First-principles data

Q: What does r2SCAN ΔSCF on r2SCAN+rVV10 geometries give for a surface Hf atom (bonded to 6 O, and to O of the adsorbate; 1.6 Å below the adsorbate-free surface's top heavy atom) beside the adsorbed product of the step O-Hf(C5H5)(NMe2)2* + H2O → O-Hf(C5H5)(NMe2)(OH)* + HNMe2 (earlier: HfCp(NMe2)3 binds at O-H and loses NMe2 as HNMe2) on hydroxylated (-111) surface of monoclinic HfO2 with 2.3 terminal and 2.3 bridging OH groups per nm² (θ = 0.76 nm⁻²) (remark: its lab check passed, but had no case like this; its calibration, in a metal, may not carry over; the product may have lower forms; less sure for a transition metal in a compound)?
A: The binding energy Eb of the hafnium 4f7/2 level with respect to the vacuum level of the surface without adsorbates (calibrated to one measured line) is 21.50 eV.